Calculated properties

N incorporated on the O sublattice (next to 3 Cd and 3 Mg) in Mg₂CdO₃ [#164] (1 in 12) was studied in PBE (remark: doubtful), where its net spin moment of the cell equals 1 μB and its largest spin moment on one atom equals 0.437 μB.
Within PET-OMat-S+D3(BJ) (machine-learned potential), Bi4AsTe2Se2Br [Cm] is found to have a bulk modulus of 30 GPa.
Fe4Co [I4/m] was studied in EAM (force field), where its volume equals 11.6 Å³/atom.
Within vdW-DF2, a neutral native P interstitial in marcasite-type ruthenium diphosphide (24-atom cell) is found to have a computed gap between filled and empty levels of 0.000 eV.
Within PBE+D3(BJ), HfSnS₄ [#8] is found to have a lattice constant a of 6.298 Å, a lattice constant b of 3.638 Å, a lattice constant c of 11.70 Å, a density of 5.272 g/cm³, a mean distance to the nearest neighbour of 2.560 Å and a mean distance from S to its 3 nearest neighbours of 2.561 Å.
Pb incorporated on the Ga sublattice in ordered In₀.₅Ga₀.₅Se [#160] (under +2% of biaxial strain in the (0001) plane (on the ordered crystal's own axes), 14.3% Pb) was studied in PBE+D3(BJ) (remark: doubtful), where its net spin moment of the cell equals 0.450 μB and its largest spin moment on one atom equals 0.044 μB.
Within PBEsol, InGa₂P₂As [#44] is found to have a lattice constant a of 3.978 Å, a lattice constant b of 3.995 Å, a lattice constant c of 17.05 Å, a density of 4.795 g/cm³, a mean distance to the nearest neighbour of 2.415 Å and a shortest distance between two atoms of 2.379 Å.
Within r²SCAN, WNbO4 [P-6m2] (remark: doubtful) is found to have a density of states within about 0.4 eV of the Fermi level of 0.326 states/eV per atom.
Within PBE, SrCaPbSnO6 [Cm] is found to have a mean electron mass of 0.41 m_e.
The (001) face of ordered RuGe₀.₅Si₀.₅ [#4] (14.3 Å film) was studied in PBE (remark: doubtful: it includes the strain energy of another functional's geometry), where its surface energy equals 2.05 J/m2.
The (100) surface of K2PtH4 [I4/mmm] (8.5 Å film) was studied in PBE, where its ionization energy equals 4.71 eV.
Within non-SCC DFTB+LJ (tight binding), the (10-10) face of wurtzite boron nitride (4.4 Å film) is found to have a surface energy of -1.21 J/m2.
Within PBE, the (100) face of Fe₄Ni [#12] (5.7 Å film) (remark: doubtful: it includes the strain energy of another functional's geometry) is found to have a surface energy of 3.00 J/m2.
Within PBEsol, the (001) face of lacunar spinel V₄GaS₈ [#216] (4.8 Å film) is found to have a surface energy of 0.43 J/m2.
Within PET-OMAD-S+D3(BJ) (machine-learned potential), an isolated sheet of copper(I) iodide [#156] (2 layers) is found to have a cleavage energy of 0.56 J/m2.
Within r2SCAN+D3(BJ), Pt6Se5STe6 [P31m] is found to have an energy of formation of -0.40 eV/atom.